DFT-r2SCAN gives Ti$_{\mathrm{Hf}}$ in tetragonal LaHf$_{2}$Pd$_{9}$ (P4/mmm) (1 in every 4 substituted) a substitution energy of 1.0 eV.